{"compound": "2H-tungsten(IV) sulfide", "space_group": "P6₃/mmc", "system": "defect pair of a substitutional N impurity at the S site and a substitutional Cl impurity at the S site, 2H polytype, at the measured lattice, charge 0, C3v symmetry, local vibrational mode: the 2nd highest of 3", "method": "DFT-PBEsol", "ω_harm [cm-1]": 573}
{"compound": "monoclinic hafnium(IV) oxide", "system": "substitutional Ti impurity at the Hf site, charge -2, spin 1, about C1 symmetry, nucleus: O with 3 Hf at 2.09 to 2.18 Å and 1 Ti at 2.29 Å, 2.29 Å from the atom with the most spin", "method": "hybrid DFT (HSE06)", "principal component of A(¹⁷O) with the smallest absolute value [MHz]": 0.86, "intermediate-magnitude principal value of the ¹⁷O hyperfine tensor [MHz]": 1.71, "¹⁷O principal hyperfine coupling constant (largest in magnitude) [MHz]": 2.71, "core-polarization contribution to the ¹⁷O isotropic hyperfine coupling constant [MHz]": 0.14}